{"formula": "a-In–Ga–Zn–O with cation ratio In:Ga:Zn = 1:4:1", "case": "O atom (bonded to 3 Ga; 3.17 Å from the defect) at an O vacancy holding one H (charge -1; as H on metal; the missing O was bonded to 3 Ga; nearest metals Ga at 1.5 Å, Ga at 1.6 Å, Ga at 2.1 Å, Ga at 2.7 Å and Ga at 3.4 Å)", "xc": "HSE06 on r2SCAN geometries", "remark": "such values missed their lab check; a learned potential made the glass; metals trap two of the electrons, and in HSE06 such forms are almost never as stable as charge +1; the sign means little, as η is near 1", "electric quadrupole coupling constant C_Q of the O-17 nucleus [MHz]": 4.48}